Calculated properties

[GGA-PBEsol] W3Ti2ScC6 (R3m, rhombohedral): G = 210 GPa, modulus of elasticity in tension = 516 GPa
[r2SCAN+U+rVV10] Mg7MnO14As2 (P3, trigonal): G = 67 GPa, modulus of elasticity in tension = 170 GPa
[r²SCAN] Pb13Ga2Y5 (Pm, monoclinic): G = 14 GPa, modulus of elasticity in tension = 39 GPa
[r²SCAN] Al3Ru2ReGe2 (P4mm, tetragonal): G = 130 GPa, modulus of elasticity in tension = 321 GPa